Crystal	Space group	Case	Theory	Remark	Result
barium zirconate	#221	cubic perovskite structure, stretched along [111] with the remaining stresses relaxed to zero	r2SCAN meta-GGA	past the first instability in r2SCAN	ε_trans (⊥ load, ⊥ [1-10]) at ε_axial = +52.5% -7.1 %; ε_trans (⊥ load, ⊥ [1-10]) at ε_axial = +55% -7.3 %; ε_trans (⊥ load, ⊥ [1-10]) at ε_axial = +57.5% -7.4 %
boron arsenide	#216	uniaxial tension along [100] superimposed on a constant hydrostatic pressure of 8 GPa, other stress components relaxed, stress and strain relative to the hydrostatic state	r2SCAN meta-GGA	-	ε_trans (⊥ load, ⊥ [010]) at ε_axial = +1% -0.2 %; ε_trans (⊥ load, ⊥ [010]) at ε_axial = +2.5% -0.5 %; ε_trans (⊥ load, ⊥ [010]) at ε_axial = +5% -0.9 %; ε_trans (⊥ load, ⊥ [010]) at ε_axial = +7.5% -1.3 %; ε_trans (⊥ load, ⊥ [010]) at ε_axial = +10% -1.6 %; ε_trans (⊥ load, ⊥ [010]) at ε_axial = +12.5% -1.8 %